{"compound": "amorphous InGaZnO4 (cooled at 270 K/ps)", "system": "Zn atom (bonded to 4 O; 3.32 Å from the defect) at interstitial H (charge -1; as a hydroxyl; nearest metals Zn at 2.6 Å, In at 2.7 Å, In at 2.7 Å, In at 2.7 Å and In at 2.9 Å)", "method": "LAK on r²SCAN geometries", "remark": "such values missed their lab check; a learned potential made the glass; it may ionize in a larger cell; metals trap two of the electrons, and in HSE06 such forms are almost never as stable as charge +1", "⁶⁷Zn quadrupolar coupling constant C_Q [MHz]": -22.8}